Mg3MnScN4 in P21/m by r²SCAN => formation energy -1.01 eV atom⁻¹
Nb6Si in P63/mmc by r²SCAN => total magnetic moment per atom 0.00 μ_B/atom
Ga2TiS5 in Pmma, orthorhombic, treated as non-magnetic by r2SCAN+rVV10 => formation energy -1.00 eV atom⁻¹
Mo3B in P2/m by r²SCAN => crystallographic density Dx 9.55 g/cm^3, decomposition energy ΔEd (compound minus competing phases) 19 meV/atom, cohesive energy 6.01 eV atom⁻¹, N(EF) 0.54 per eV per atom